Computed values

α-AlF3 in R-3c, No. 167, Cu(i) by r2SCAN => distance from the Cu atom to its nearest neighbour, F (charge +2) 1.94 Å, distance from the Cu atom to its nearest neighbour, F (charge 0) 2.24 Å, distance from the Cu atom to its nearest neighbour, F (charge -1) 2.28 Å